Cu1 Ga1 Y2 (space group Fm-3m) | DFT-PBEsol (remark: without LO-TO splitting) | highest-frequency Γ mode without LO–TO splitting 164 cm^-1
Ag2 Bi1 Sb1 Se4 (space group Imma), I dopant on a Se site (next to 3 Ag, 1 Bi and 2 Sb), 1 out of 16 | DFT (r2SCAN) | ΔE_sub 0.69 eV
Cu2 Mg1 Sr1 (space group P6₃/mmc), neutral native Cu interstitial, 32-atom supercell | DFT-PBEsol | DOS near EF (about ±0.4 eV) 0.464 states/eV per atom
Co1 Ir1 Ru2 (space group P-6m2) | DFT (r2SCAN) | DOS near EF (about ±0.4 eV) 1.003 states/eV per atom | spin polarization near the Fermi level 1.78 % | highest spin moment of any atom 1.744 Bohr magnetons
SrWO₄ (strontium tungstate) (space group P2/c), (0 1 0) face, slab thickness = 11.6 Å | hybrid DFT (HSE06) | calculated minimum vertical band gap 5.416 eV
LiI (space group Fm-3m), (110) surface, 10.5 Å film | evGW0@r2SCAN | calculated minimum vertical band gap 6.270 eV; vs observed: bulk LiI (Fm-3m): band gap 5.9 eV
Cs2 I6 U1(10-10) surface (space group P-3m1), slab thickness = 14.3 Å | DFT-PBEsol | highest spin moment of any atom 2.152 Bohr magnetons
Sc5 Si3 (space group P6₃/mcm), Zr dopant on a Sc site (8-fold site), 1 out of 30 | DFT-PBEsol | ΔE_sub 0.05 eV
Fe2Ir4GaAl (space group P4/mmm), neutral Fe-on-Al antisite, 32-atom cell | DFT-PBEsol | DOS near EF (about ±0.4 eV) 0.733 states/eV per atom | spin polarization near the Fermi level -47.37 % | total magnetization of the cell 37.16 Bohr magnetons | highest spin moment of any atom 3.142 Bohr magnetons
Sc2PdCuAl4 (space group Amm2), (110) surface, 8.8 Å film | DFT (r2SCAN) | average nearest-neighbour interatomic distance 2.543 Å | film thickness t from the outermost nuclear positions 8.358 Å | closest atom–atom distance 2.399 Å
Mg2 Pt9 Sb1 (space group P4/mmm) | DFT (r2SCAN) | DOS near EF (about ±0.4 eV) 0.591 states/eV per atom
Ag3 Ga2 Sr1 (space group P6/mmm), Pb dopant on a Ga site, 1 out of 12 | MACE-MPA-0 (machine-learned potential) | ΔE_sub 0.62 eV
permingeatite (Cu₃SbSe₄), Co dopant on a Sb site, 1 out of 4 | DFT (r2SCAN) | cell length a 5.600 Å | lattice parameter c 11.21 Å | average distance from the dopant site to its 4 nearest neighbors 2.355 Å | ΔV/V (per-atom volumes) -2.966 %
Pd7 Pt2 (space group P-31m) | DFT-PBEsol | elastic stiffness c33 331.3 GPa | elastic stiffness c44 51.03 GPa | Poisson's ratio (Voigt–Reuss–Hill average) 0.377 | polycrystalline P-wave velocity 4.603 km/s | polycrystalline transverse sound velocity 2.043 km/s | Debye temperature derived from elastic moduli 280.7 K
Ag8 Ge1, (100) slab, thickness ≈ 9 Å | DFT-PBEsol | calculated bandgap energy 0.00 eV
Fe1 Ga2 Ir2 Mg1 Ti2 (space group P-4m2) | DFT-PBEsol | DOS near EF (about ±0.4 eV) 0.461 states/eV per atom | spin polarization near the Fermi level 28.13 % | highest spin moment of any atom 0.534 Bohr magnetons
Ag1 Hf1 Ta1 (space group P4/nmm), Zr dopant on a Ta site, 1 out of 8 | r2SCAN+SOC | DOS near EF (about ±0.4 eV) 0.807 states/eV per atom
SrMgZnCuSi2 (space group C2/m) | AM05 | DOS near EF (about ±0.4 eV) 0.345 states/eV per atom
Ir2 Mg1 Rh1 Y3 Zn2(0 1 0) surface (space group Amm2), slab thickness = 18.5 Å | r2SCAN+SOC | vacuum work function 2.92 eV
Lu3 N12 W4 Y1 (space group C2) | DFT-PBEsol | cell volume per atom 14.7 Å3/atom
Cs4Ba2Cl4IBr3 (space group Amm2) | PBE0 | calculated bandgap energy 5.73 eV
Hf5 Mg1 N6(0 1 0) surface (space group C2/m), slab thickness = 14.2 Å | PET-OMAD-S (machine-learned potential) | E_surf 3.13 J m⁻²
As1 Be1 Cs4 P1 (space group R3m) | DFT (LDA) | polycrystalline P-wave velocity 2.587 km/s | polycrystalline transverse sound velocity 1.344 km/s | Debye temperature derived from elastic moduli 133.6 K
MgZnGe4O10 (space group C2) | rigid-ion Morse (force field) | largest normal-mode wavenumber at the simulation cell's Brillouin-zone center 951.8 cm^-1 | energy relative to the composition-weighted average of MgGe₂O₅ and ZnGe₂O₅ in their C2/c forms 0.203 meV atom⁻¹
Sb2 Ti5 Zn1(1 0 1) surface (space group I4/mcm), slab thickness = 4.6 Å | DFT (r2SCAN) | vacuum work function 3.88 eV
CsHSe (space group P21/m), (110) surface, 10.8 Å film | r2SCAN+SOC | calculated bandgap energy 3.13 eV
BeCdSSe (space group P3m1), (11-20) surface, 13.3 Å film | hybrid DFT (HSE06) | average nearest-neighbour interatomic distance 2.254 Å | film thickness t from the outermost nuclear positions 12.46 Å | closest atom–atom distance 2.053 Å
Pd2 Zn3 (space group R-3m), In dopant on a Zn site (next to 6 Pd and 8 Zn), 1 out of 21 | hybrid DFT (HSE06) | ΔE_sub 0.16 eV
Hf2TaS3Se3 (space group P3m1), neutral Se vacancy (site 3 of 3), 36-atom cell | optB88-vdW | DOS near EF (about ±0.4 eV) 0.400 states/eV per atom
Mg2 Se4 Si1 (space group Fd-3m) | hybrid DFT (HSE06) | calculated bandgap energy 0.99 eV
Br2 Cu1 Fe1 I2 (space group C2), neutral Cu vacancy defect, 30-atom supercell | DFT (r2SCAN) (remark: not the ground state) | calculated maximum gap around the Fermi energy 0.551 eV | calculated energy gap between occupied and unoccupied states 0.000 eV
Co5 Fe6 Pt1 (space group P-3m1), Ru dopant on a Fe site (next to 8 Co and 6 Fe), 1 out of 18 | PET-OMat-S (machine-learned potential) | ΔE_sub 0.82 eV